PBEsol run on monoclinic Si2GeN4 in P2_1/m, uniaxially strained by -1% along [010] finished: lowest zone-center optical phonon frequency (negative if imaginary) = 136.3 1/cm